First-principles data

According to r2SCAN, ScFeRuP2 in I-4m2 has a reflectance dip wavelength of 490 nm and a reflectance at the local minimum of the reflection spectrum of 40 %.

According to r2SCAN, hexagonal Mg$_2$Rh in P$\bar{6}$2m, hexagonal has a reflectance dip wavelength of 390 nm and a reflectance at the local minimum of the reflection spectrum of 52 %.